Q: What does MACE-MPA-0 (machine-learned potential) give for Cu2Ca4S3O3 [C2] (remark: doubtful: the cell and its end members may not have kept one structure)?
A: The energy of mixing ΔE_mix (reference states: Ca2CuO3 and Ca2CuS3, both in space group Immm) is 72.06 meV/atom.